Calculated properties

1. Fe2OF4 in C2/m: r2SCAN+U net moment 0.00 μB per atom
2. RbCrSnO₄ in Pm, no. 6: r2SCAN+U net moment 0.00 μB per atom